DD-PBE0 run on N on O's site in amorphous In-Ga-Zn oxide (In:Ga:Zn = 1:1:4), at an O site originally bonded to Ga at 1.83 Å, Zn at 1.98 Å, In at 2.05 Å, Fermi level at the conduction band minimum, against ½N2 and ½O2 (remark: a learned potential made the glass; not checked against measurements, and a related check on crystals missed; one site in one model; includes a lasting rearrangement of the glass) finished: defect formation energy E^f[X^q] for q = +1 = 5.36 eV
r2SCAN meta-GGA run on Th diffusion in fcc Ir (bulk) (remark: this method missed its lab check) finished: Q = E_f + Em (E_f = 0 if no defect must form) = 3.00 eV
ωB97M-V/SMD//B3LYP-D4 run on HF attack on the Si-Si bond of SiH2(NH2)-SiH3 in water (cluster model of silicon-rich silicon nitride), 3 extra explicit H2O, [etchant] = 1 M, associative pathway (remark: this method missed its lab check; in ωB97M-V/SMD it lies below a neighboring minimum, so is no barrier from that side) finished: ΔG(TS4) vs. separated reactants (2 H transfers, 25 °C) = 21.3 kJ mol⁻¹
r²SCAN+rVV10//rev-vdW-DF2 run on reaction Sc(acac)3* → Sc(CH3C(O)CHC(CH2)O)(acac)2* + H* on Al/Sc-terminated Al3Sc(111) precovered with 2.5 CH3CH(CH2)CH3 per nm², 2.03 nm² cell, acac: acetylacetonate (remark: the same calculation in rev-vdW-DF2 missed its lab check on clean surfaces' barriers; it binds differently on the clean surface) finished: ΔETS relative to the clean surface (gas-phase reference for both) = 1.01 eV